* amorphous ZnSnO3, reaction Zn-O + H2O → Zn-OH + H-O of one molecule with one Zn-O bond, at one 2.06 Å bond picked as typical, with the attacked Zn bonded to 4 O, and the leaving O to 3 Zn and 1 Sn at angles of 86°, 109° and 118° to the bond, with the molecule beside it, before it reacts: r²SCAN+rVV10 (remark: a learned potential made the glass; other bonds change too) Bader charge on Zn at the site of attack 1.30 e, Bader charge of the leaving oxygen -1.29 e, Bader charge of the oxygen from the molecule -1.35 e, net Bader charge on the transferring H 0.65 e
* amorphous InGaZnO4 network, reaction Zn-O + HCl → Zn-Cl + H-O of one molecule with one Zn-O bond, at one 1.97 Å bond picked for a low product, with the attacked Zn bonded to 4 O, and the leaving O to 2 Zn and 2 In at angles of 84°, 113° and 166° to the bond, in the product: r²SCAN+rVV10 (remark: a learned potential made the glass; other bonds change too; the molecule falls apart with no barrier; the attacked bond doesn't fully break) Bader charge on Zn at the site of attack 1.30 e, Bader charge of the leaving oxygen -1.31 e, Bader charge of the chlorine from the molecule -0.70 e, net Bader charge on the transferring H 0.63 e